r2SCAN on r2SCAN+rVV10 geometries gives reacted Si2Cl6 (split into Cl5Si2 (on Ni) and Cl (on Al and Ni)) on clean NiAl(110) surface (adsorbed at an areal density of 1.08/nm²) (remark: other products may be lower) a Φ (with adsorbate) of 5.08 eV.